First-principles data

r²SCAN+rVV10 predicts that a gain peak (mostly the bend of OH bonded to Al and Si) in the infrared difference spectrum (after less before, reacting groups only, field normal to the surface, 20 cm-1 line width) of the step O-SiMe3* + AlCl3 → O-AlCl2* + SiMe3Cl (earlier: SiMe3(NMe2) binds at O-H and loses NMe2 as HNMe2) on hydroxylated α-cristobalite SiO2(101) (single silanols, 4.9 OH/nm²) (cell covering 1.6 square nanometres) (remark: not checked against measurements; the product may have lower forms) has an infrared intensity per cell of a single line as high as the gain peak of 82 km/mol.
r²SCAN+rVV10 gives a gain peak (mostly the C-C stretch of CH bonded to two C and Hf) in the infrared difference spectrum (after less before, reacting groups only, field normal to the surface, 20 cm-1 line width) of the step Si-H* + Hf(MeCp)2Me(OMe) → Si-Hf(MeCp)2(OMe)* + CH4 on Si(100)-(2×1)-H phase with all dimers doubly occupied as H–Si–Si–H (cell covering 1.2 square nanometres) (remark: not checked against measurements; the product may have lower forms) an infrared intensity per cell of a single line as high as the gain peak of 5.6 km/mol.
r²SCAN+rVV10 gives a gain peak (mostly the antisymmetric deformation of CH3 bonded to N; the lower in wavenumber of 2 such) in the infrared difference spectrum (after less before, reacting groups only, field normal to the surface, 20 cm-1 line width) of the step SiMe2(NMe2)2 → SiMe2(NMe2)* + NMe2* on α-Al2O3(0001) surface without adsorbates (cell covering 1.4 square nanometres) (remark: not checked against measurements; other bonds also changed, which the equation doesn't show; the product may have lower forms) an infrared intensity per cell of a single line as high as the gain peak of 5.7 km/mol.